Computed values

Q: What does DD-r2SCANH with spin-orbit coupling give for GaPO4 (space group C2221)?
A: The Eg^dir − Eg (DD-r2SCANH) is 0.00 eV.

Task: estimate the DD-r2SCANH with spin-orbit coupling result for Ba3SiO2 (space group Pm).
Answer: Eg^dir − Eg (DD-r2SCANH) 0.02 eV

Task: estimate the DD-r2SCANH with spin-orbit coupling result for LiCu3S2 (space group P21).
Answer: Eg^dir − Eg (DD-r2SCANH) 0.02 eV

Task: estimate the DD-r2SCANH with spin-orbit coupling result for GeF2 (space group Cmc21).
Answer: Eg^dir − Eg (DD-r2SCANH) 0.17 eV

Task: estimate the DD-r2SCANH with spin-orbit coupling result for KWOF5 (space group I4mm).
Answer: Eg^dir − Eg (DD-r2SCANH) 0.00 eV

Task: estimate the DD-r2SCANH with spin-orbit coupling result for BaO2 (space group P63/mmc).
Answer: Eg^dir − Eg (DD-r2SCANH) 0.19 eV

Q: What does DD-r2SCANH with spin-orbit coupling give for LiCuO (space group I4/mmm)?
A: The Eg^dir − Eg (DD-r2SCANH) is 0.62 eV.

Task: estimate the DD-r2SCANH with spin-orbit coupling result for LuInGa2O6 (space group P-3m1).
Answer: Eg^dir − Eg (DD-r2SCANH) 0.22 eV

Task: estimate the DD-r2SCANH with spin-orbit coupling result for ilmenite-type MgSnO3 (space group R-3).
Answer: Eg^dir − Eg (DD-r2SCANH) 0.21 eV

Q: What does DD-r2SCANH with spin-orbit coupling give for TlAlF4 (space group C2/c)?
A: The Eg^dir − Eg (DD-r2SCANH) is 0.26 eV.

Task: estimate the DD-r2SCANH with spin-orbit coupling result for Pb3ScAl3O6(PO4)2 (space group P321).
Answer: Eg^dir − Eg (DD-r2SCANH) 0.18 eV

Q: What does DD-r2SCANH with spin-orbit coupling give for chalcopyrite AgGaS2 (space group I-42d)?
A: The Eg^dir − Eg (DD-r2SCANH) is 0.00 eV.